trigonal PdPtAsI in P3m1, no. 156
functional: GGA-PBE
average DOS within approximately ±0.2 eV of the Fermi level: 0.595 states/eV per atom

FeCo2Ni2 in I4/mmm
functional: WC
average DOS within approximately ±0.2 eV of the Fermi level: 1.106 states/eV per atom
spin polarisation of the electronic states near the Fermi level: -69.96 %
highest spin magnetic moment among all atomic sites: 2.613 μ_B

TaWCN in Pmm2
functional: SCAN
average DOS within approximately ±0.2 eV of the Fermi level: 0.086 states/eV per atom

rhombohedral mercury ruthenium phosphide (HgRuP₂) in R3m, no. 160, at 1.5 GPa
functional: GGA-PBE
average DOS within approximately ±0.2 eV of the Fermi level: 0.778 states/eV per atom
average v_F: 3.805 10⁵ m/s

bct tin in I4/mmm, no. 139
functional: r²SCAN
average DOS within approximately ±0.2 eV of the Fermi level: 0.514 states/eV per atom
average v_F: 15.71 10⁵ m/s
Voigt–Reuss–Hill shear modulus: 10.99 GPa
VRH Young's modulus: 30.77 GPa
elastic stiffness constant C11: 60.60 GPa
elastic stiffness constant C12: 39.52 GPa
experimental value: Sn (I41/amd): shear modulus = 20.8 GPa (polycrystal, rolled); Sn (β, I41/amd): Young's modulus = 50 GPa (298 K)

Ge7C in P3m1
functional: GGA-PBEsol
average DOS within approximately ±0.2 eV of the Fermi level: 0.078 states/eV per atom

orthorhombic Ni-Cu-Sn compound Ni₃Cu₃Sn₂ in Amm2, no. 38, (001) in-plane biaxial strain of -1.5%
functional: GGA-PBEsol
average DOS within approximately ±0.2 eV of the Fermi level: 0.511 states/eV per atom
energy difference ΔE with respect to the unstrained lattice: 4.809 meV atom⁻¹
half-trace of the in-plane stress tensor (compression negative): -3.700 GPa

B2 cobalt aluminide in Pm3̄m, no. 221
functional: GGA-PBE
average DOS within approximately ±0.2 eV of the Fermi level: 0.429 states/eV per atom
Voigt–Reuss–Hill shear modulus: 108.9 GPa
VRH Young's modulus: 272.2 GPa
elastic stiffness constant C11: 278.9 GPa
elastic stiffness constant C12: 132.4 GPa
elastic stiffness constant C44: 142.1 GPa
experimental value: Young's modulus = 300 GPa

cubic niobium nickel silicide (NbNiSi) in F4̄3m, no. 216, lattice fixed to that of MoNiSi
functional: GGA-PBE
average DOS within approximately ±0.2 eV of the Fermi level: 0.911 states/eV per atom
average v_F: 3.184 10⁵ m/s
highest spin magnetic moment among all atomic sites: 0.000 μ_B

orthorhombic nickel copper silicide (Ni₃Cu₃Si₂) in Pmm2, no. 25
functional: GGA-PBEsol
average DOS within approximately ±0.2 eV of the Fermi level: 0.496 states/eV per atom

gamma-TiCu in P4/nmm, no. 129, at 16 GPa
functional: GGA-PBE
average DOS within approximately ±0.2 eV of the Fermi level: 0.562 states/eV per atom
average v_F: 4.033 10⁵ m/s

orthorhombic Fe-Ni compound FeNi in Pmmn, no. 59, lattice fixed to that of PdNi
functional: GGA-PBEsol
average DOS within approximately ±0.2 eV of the Fermi level: 1.036 states/eV per atom
spin polarisation of the electronic states near the Fermi level: -68.35 %
highest spin magnetic moment among all atomic sites: 2.768 μ_B
Drude plasma energy ħω_p averaged over directions: 5.573 eV
orientationally averaged ρλ figure of merit: 8.043 10⁻¹⁶ Ω m²
experimental value: unstrained Fe0.5Ni0.5 (alloy, Fm-3m): ordered moment = 2.54 μB (single crystal, for Fe, 300 K, disordered, neutron scattering)

TaS₂ (tantalum disulfide), two-dimensional (2D) nanosheet, isotropic in-plane strain of +1%
functional: DFT-LDA
average DOS within approximately ±0.2 eV of the Fermi level: 0.784 states/eV per atom

Sr2RuNbO6 in C2/m
functional: r²SCAN
average DOS within approximately ±0.2 eV of the Fermi level: 0.297 states/eV per atom
spin polarisation of the electronic states near the Fermi level: -99.87 %
highest spin magnetic moment among all atomic sites: 0.821 μ_B

tetragonal ordered Ta₀.₅Nb₀.₅C in P4/mmm, no. 123
functional: GGA-PBEsol
average DOS within approximately ±0.2 eV of the Fermi level: 0.335 states/eV per atom
average v_F: 8.674 10⁵ m/s

tetragonal yttrium bismuth oxide (Y₂BiO₂) in I4/mmm, no. 139, (001) in-plane biaxial strain of +0.75%
functional: GGA-PBE
remark: doubtful
average DOS within approximately ±0.2 eV of the Fermi level: 0.124 states/eV per atom

trigonal calcium silver gallium antimonide (CaAgGaSb₂) in P3m1, no. 156
functional: LAK
average DOS within approximately ±0.2 eV of the Fermi level: 0.213 states/eV per atom

D023 titanium trialuminide
functional: r²SCAN
average DOS within approximately ±0.2 eV of the Fermi level: 0.319 states/eV per atom
m.p.: 1831 K
experimental value: TiAl3 (D0_22, I4/mmm): melting point = 1400 °C (incongruent, peritectic to liquid + TiAl)

In2O in Pn-3m
functional: WC
average DOS within approximately ±0.2 eV of the Fermi level: 0.509 states/eV per atom

LiCd3 in P63/mmc
functional: GGA-PBE
remark: doubtful
average DOS within approximately ±0.2 eV of the Fermi level: 0.300 states/eV per atom

rhombohedral ordered Sn₀.₃₇₅Si₀.₆₂₅ in R3m, no. 160, (0001) in-plane biaxial strain of +1%
functional: GGA-PBE
remark: doubtful
average DOS within approximately ±0.2 eV of the Fermi level: 0.027 states/eV per atom

orthorhombic Ag-In-Sn compound Ag₆InSn in Pmm2, no. 25, (100) in-plane biaxial strain of +1.5%
functional: GGA-PBEsol
average DOS within approximately ±0.2 eV of the Fermi level: 0.307 states/eV per atom

trigonal Ta₂Nb₂CN₃ in P3m1, no. 156
functional: GGA-PBE
average DOS within approximately ±0.2 eV of the Fermi level: 0.264 states/eV per atom

rhombohedral hafnium aluminum carbide (HfAlC₂) in R3̄m, no. 166, ε_biax = +2% in the (0001) plane, all other strains zero
functional: GGA-PBE
average DOS within approximately ±0.2 eV of the Fermi level: 0.531 states/eV per atom
average v_F: 4.530 10⁵ m/s
energy difference ΔE with respect to the unstrained lattice: 13.37 meV atom⁻¹
half-trace of the in-plane stress tensor (compression negative): 9.217 GPa